Simulation summary

crystal & system & method & remark & net charge on the attacked Al by Bader partitioning [e] & net atomic charge of the leaving O from Bader analysis [e] \\
\hline
Al$_2$SiO$_5$ (amorphous) & reaction Al-O + NH3 → Al-NH2 + H-O of one molecule with one Al-O bond, at one 1.8 Å bond picked as typical, with the attacked Al bonded to 4 O, and the leaving O to 1 Si and 2 Al at angles of 92° and 138° to the bond, before the molecule comes & r2SCAN+rVV10 & a learned potential made the glass & 2.49 & -1.67 \\